{"compound": "interstitial oxygen in amorphous gallium zinc oxide (Ga:Zn = 1:5)", "system": "charge 0, as a peroxide ion, with O bonded to Zn at 2.02 Å, Zn at 2.03 Å, Zn at 2.10 Å, and O bonded to Zn at 1.96 Å, Zn at 2.16 Å", "method": "DFT (r2SCAN)", "remark": "a learned potential made the glass", "length of the O-O bond [Å]": 1.501, "highest harmonic wavenumber of the defect with the host atoms frozen [cm-1]": 818, "mean QTAIM charge of those O atoms [e]": -0.72}
{"compound": "O at an interstitial site in a-InGaZnO4", "system": "charge 0, as a peroxide ion, with O bonded to Ga at 1.87 Å, Zn at 2.24 Å, and O bonded to Zn at 2.02 Å, Zn at 2.17 Å, In at 2.31 Å", "method": "DFT (r2SCAN)", "remark": "a learned potential made the glass", "length of the O-O bond [Å]": 1.473, "highest harmonic wavenumber of the defect with the host atoms frozen [cm-1]": 895, "mean QTAIM charge of those O atoms [e]": -0.70}